Computed values

Si(100) 2×1 with both atoms of every dimer bearing one H, etch step (*Si)2(*SiH)SiF + HF(g) + NH3(g) → (*Si)(*SiH)SiF2 + *SiH + NH3(g) (HF breaking the Si-Si back bond, with NH3 as the proton's relay), 1.18 nm² cell | r²SCAN+rVV10 (remark: not checked against measurements) | initial-state coadsorption energy E_coads for both molecules (negative values indicate binding): -1.08 eV | ΔE_rxn (separated reactants → separated products): -0.87 eV | ΔE from separated reactants to adsorbed products, prior to desorption: -1.15 eV | reaction energy of the product desorption step: 0.28 eV
α-cristobalite SiO2(101) with 4.9 single silanols per nm², etch step (*O)2Si(OH)2 + H2O(g) + NH3(g) → (*O)Si(OH)3 + *OH + NH3(g) (H2O breaking the Si-O back bond, with NH3 as the proton's relay; once the site has reacted with 1 H2O), 1.63 nm² cell | HSE06-D3(BJ)//r²SCAN+rVV10 with a ωB97M-V cluster correction (remark: not checked against measurements) | E(slab with both reactants co-adsorbed) − E(slab) − ΣE(isolated molecules): -1.29 eV | ΔE (separated reactants → separated products): -0.10 eV | reaction energy before product desorption (relative to isolated reactants): -0.78 eV
β-Si₃N₄(0001) with mixed NH₂ (6.0 per nm²) and NH (6.0 per nm²) termination, reaction N-Hf(NMe2)3* + NH3 + NH3 → N-Hf(NH2)(NMe2)2* + HNMe2 + NH3 (co-reactant's ligand exchange; following N-H* + Hf(NMe2)4 → N-Hf(NMe2)3* + HNMe2; the grafted Hf is bonded to one NH and one NH2 of the surface), 1.50 nm² cell | RPBE//r²SCAN+rVV10 (remark: not checked against measurements) | coadsorption energy Eco-ads of both molecules before they react, negative if bound: -0.35 eV | ΔE_rxn from the separated reactants to the separated products: -0.51 eV | reaction energy at the most stable site found, from separated reactants to separated products: -0.39 eV | energy of the adsorbed products relative to the separated reactants, before desorption: 0.28 eV | energy cost of releasing both volatile products from the surface into the gas phase: -0.79 eV